DFT results

rhombohedral B2PSb (space group R3m) by PBE0@PBE => calculated Eg 1.60 eV
LuGa2AlO6 (space group R3) by DFT (PBE) => cell volume per atom 10.5 A^3/atom
HfVSe2Te2, atomically thin sheet by DFT (PBEsol) => net magnetization 0.23 Bohr magnetons per atom
hexagonal NbCu (space group P-6m2) by DFT-LDA => N(E) within ~0.2 eV of EF 0.758 states/eV per atom, mean carrier speed at the Fermi energy 5.283 10⁵ m/s
cubic Ag3Bi (space group Pm-3m) by DFT (PBEsol) => N(E) within ~0.2 eV of EF 0.294 states/eV per atom, mean carrier speed at the Fermi energy 11.02 10⁵ m/s
monoclinic ordered Mg0.25Cd0.75Te (space group Cc) by DFT-LDA (remark: doubtful: it includes the strain energy of another functional's geometry) => formation energy per atom -0.47 eV atom⁻¹
Al2TeSe, sheet by r²SCAN+D3(BJ) (remark: doubtful) => ionization potential (IP) 5.79 eV
tetragonal Ca3H2I4 (space group I4/mmm), at 6 GPa by DFT (PBEsol) => calculated Eg 1.38 eV
tetragonal ordered Sc0.5In0.25Al0.25N (space group I-4m2), (100)-plane biaxial strain: -0.8% by DFT (PBEsol) (remark: without LO-TO splitting) => ω_max(Γ) 628 cm-1
monoclinic Sr2ZnWO6 (space group P21/c), (001)-plane biaxial strain: -1% by HSE06@PBE (remark: doubtful: the step to a band edge, which was taken from another method's bands, may not hold here) => calculated Eg 4.95 eV
SnO2 (space group P42/nmc) by PW91 => calculated Eg 0.97 eV; vs experiment: SnO2 (phase not stated): band gap = 3.6 eV (bulk, approximate)
trigonal MoCrC2 (space group P-3m1) by DFT (PBEsol) => cell volume per atom 9.2 A^3/atom
cubic PtSi (space group Pm-3m) by DFT (PBE) => ρ 12.70 g/cm³, mean NN distance 2.666 angstrom, unit cell dimension a 3.078 angstrom, mean bond length between the Pt site and its 8 nearest neighbours 2.666 angstrom; vs experiment: PtSi (orthorhombic, Pnma): density = 12.4 g/cm³ (298 K)
cubic VS2 (space group Pa-3) by r2SCAN meta-GGA => net magnetization 1.00 Bohr magnetons per atom
tetragonal Li5AgO2S (space group P4/mmm), +1.5% strain along the [100] axis, no transverse cell relaxation by MACE-MPA-0 (machine-learned potential) => E(ε) − E(0) 0.891 meV/atom, σ (uniaxial, tension positive) 1.350 GPa
hexagonal MoReS3Se (space group P-6m2), (0001)-plane biaxial strain: +2% by PBE+D3(BJ) => unit cell dimension a 3.201 angstrom, cell parameter along the c axis 24.29 angstrom, ρ 7.048 g/cm³, mean NN distance 2.424 angstrom, d_min(S–first shell) 2.368 angstrom, maximum first-shell S–neighbour separation r_max 2.414 angstrom